First-principles data

U4Re7Si6 in Im-3m, Zn substituting for Si, 1 in 12 / PBEsol / N(E) within ~0.4 eV of EF: 0.924 states/eV per atom
Ag2Ca3 (100) in P4/mbm, 16.0 Å thick / r2SCAN+SOC / calculated energy gap: 0.00 eV